crystal & system & functional & remark & result \\
\hline
Si–H oxidation in SiH(SiH3)F–H (Si cluster model) by H2O2(aq) & 3 further explicit waters, etchant at 1 mol/L, multistep oxidation & LC-ωPBE-D3(BJ)/SMD//B3LYP-D4 & this method missed its lab check; in ωB97M-V/SMD it lies below a neighboring minimum, so is no barrier from that side & G(TS1) − G(separated reactants) for Si–O bond formation with H transfer at 25 °C 32.8 kJ/mol \\
acid hydrolysis of the Si–C bond in SiF3-CH2CH2SiH3 (a cluster model of SiC or SiCO) by H3O⁺ in aqueous solution & 3 further explicit waters, etchant at 1 mol/L, associative path & ωB97M-V/SMD//B3LYP-D4 & this method missed its lab check; in ωB97M-V/SMD it lies below a neighboring minimum, so is no barrier from that side; probably too high, as the hydronium must stay beside the bond & activation free energy from the separated reactants to the first transition state (Si–O bond formation) at 25 °C 61.9 kJ/mol \\
Si–Br bond-breaking reaction of Si(SiH3)3–Br, a cluster model for Si following halogen-based etching, with HF2⁻(aq) & 4 further explicit waters, etchant at 1 mol/L, associative path & PBE0-D3(BJ)/SMD//B3LYP-D4 & this method missed its lab check; no saddle was found, so a constrained structure stands in for it; in ωB97M-V/SMD it lies below a neighboring minimum, so is no barrier from that side & activation free energy from the separated reactants to the first transition state (Si–F bond formation) at 25 °C 26.1 kJ/mol \\
aqueous oxidation of the Ge-Si bond of GeH2-Si on an edge of a ten-atom cage cut from silicon and capped with H, as on a (100) face, with Si elsewhere (a cluster model of SiGe) by H2O2 & 3 further explicit waters, etchant at 1 mol/L, multistep oxidation & ωB97M-V/C-PCM//B3LYP-D4 & this method missed its lab check; in ωB97M-V/SMD it lies below a neighboring minimum, so is no barrier from that side & first transition-state Gibbs energy referenced to infinitely separated reactants (silicon–oxygen bond formation and 2 hydrogen transfers, 25 °C) 105.9 kJ/mol \\
SiHF2-SiH3 + OH⁻ + N(CH3)4⁺ (aqueous Si–Si cleavage, Si cluster model) & 3 further explicit waters, etchant at 1 mol/L, its parts already together, associative path & ωB97M-V/SMD//B3LYP-D4 & this method missed its lab check; no saddle was found, so a constrained structure stands in for it & activation free energy from the separated reactants to the first transition state (Si–O bond formation) at 25 °C 26.3 kJ/mol \\